Calculated properties

With r²SCAN, we obtain for hydrogen interstitial in melt-quenched amorphous InGaZnO4 (270 K/ps) (averaged over the O sites of 2 In + 2 Ga type) (remark: a learned potential made the glass; not checked against measurements) a site energy relative to the O-site mean in charge state +1 of 0.40 eV.